| Formula | System | Theory | Total intrinsic atomic orbital charge on the outer waters [e] |
|---|---|---|---|
| [NbO(NH2OH)(OH)3(H2O)] in water | octahedral, singlet, ligand bound by 1 O on N, protonated at amine N; ligand, in any protonation state: hydroxylamine | ωB97M-V/SMD//B3LYP-D4 with 12 explicit outer waters | -0.07 |
| [MoO3(C3H4O3)]²⁻ in aqueous solution | trigonal bipyramidal, singlet, ligand bound by 1 alcohol O and 1 carboxyl O; ligand, in any protonation state: L-lactate | ωB97M-V/SMD//B3LYP-D4 with 12 explicit outer waters | -0.52 |
| aqueous species In(C2H3O2)(OH)(H2O)4⁺ | octahedral, singlet, ligand bound by 1 carboxyl O; ligand, in any protonation state: acetate | ωB97M-V/SMD//B3LYP-D4 with 12 explicit outer waters | 0.38 |
| [TiOF(OH)3]²⁻ in aqueous solution | square pyramidal, singlet | ωB97M-V/SMD//B3LYP-D4 with 12 explicit outer waters | -0.59 |
| aqueous [Ti(C2H3O2)(OH)3(H2O)] | octahedral, singlet, ligand bound by 2 carboxyl O; ligand, in any protonation state: acetate | ωB97M-V/SMD//B3LYP-D4 with 12 explicit outer waters | 0.14 |
| aqueous [TaF2(OH)3(H2O)] | octahedral, singlet | ωB97M-V/SMD//B3LYP-D4 with 12 explicit outer waters | 0.25 |
| aqueous [GeF4(OH)(H2O)]⁻ | octahedral, singlet | ωB97M-V/SMD//B3LYP-D4 with 12 explicit outer waters | -0.08 |
| aqueous species Ni(CH3O3S)(H2O)5⁺ | octahedral, triplet, ligand bound by 1 sulfuryl O; ligand, in any protonation state: methanesulfonate | ωB97M-V/SMD//B3LYP-D4 with 12 explicit outer waters | 0.34 |
| aqueous species Mn(C2H4NO2)(H2O)4⁺ | octahedral, sextet, ligand bound by 1 amine N and 1 carboxyl O; ligand, in any protonation state: glycinate | ωB97M-V/SMD//B3LYP-D4 with 12 explicit outer waters | 0.22 |
| aqueous species Al(SO4)(H2O)5⁺ | octahedral, singlet, ligand bound by 1 sulfuryl O; ligand, in any protonation state: sulfate | ωB97M-V/SMD//B3LYP-D4 with 12 explicit outer waters | 0.61 |
| aqueous [Sn(NH3)5]²⁺ | roughly square pyramidal, singlet | ωB97M-V/SMD//B3LYP-D4 with 12 explicit outer waters | 0.19 |
| [Pt(C2H3N3)(H2O)3]2+ (solvent: water) | square planar, singlet, ligand bound by 1 ring N, protonated at ring N; ligand, in any protonation state: 1,2,4-triazole | ωB97M-V/SMD//B3LYP-D4 with 12 explicit outer waters | 0.58 |
| aqueous species Ni(C6H5O3)(H2O)4⁺ | octahedral, triplet, ligand bound by 1 carbonyl O and 1 phenolic O; ligand, in any protonation state: maltolate | ωB97M-V/SMD//B3LYP-D4 with 12 explicit outer waters | 0.17 |
| aqueous [Hf(NH2O)(OH)3(H2O)2] | pentagonal bipyramidal, singlet, ligand bound by 1 O on N and 1 amine N; ligand, in any protonation state: hydroxylamine | ωB97M-V/SMD//B3LYP-D4 with 12 explicit outer waters | -0.19 |
| [BOF(OH)2]²⁻ in aqueous solution | tetrahedral geometry, singlet state | ωB97M-V/SMD//B3LYP-D4 with 12 explicit outer waters | -0.66 |
| [Zn(C3H4N2)2(H2O)4]2+ (solvent: water) | octahedral, singlet, ligand bound by 2 ring N, protonated at ring N ×2; ligand, in any protonation state: imidazole | ωB97M-V/SMD//B3LYP-D4 with 12 explicit outer waters | 0.46 |